With HISS, we obtain for a Si dangling bond with three C neighbors and an added O atom near the polar 4H-SiC/SiO2 interface (0.8 Å into the 4H-SiC from interface 1, the Si face, (0001), of 4H-SiC against SiO2) (remark: one site in one model; a metastable level in HSE06; a lower structure may be missing; the passivant also bonds to other atoms; the defect moves or rebonds away from this site; the same calculation in HSE06 missed its lab check) a thermodynamic transition level ε(+1/0) relative to the 4H-SiC valence band maximum of 1.06 eV.